Task: estimate the PBEsol result for diffusion of the pair of substitutional Cl and a vacancy on Al sites along the Σ5 (210)[001] symmetric tilt grain boundary in L12 Al3Sc (remark: not checked against measurements).
Answer: E_segr vs the same defect in bulk Al3Sc (<0 = bound) -2.30 eV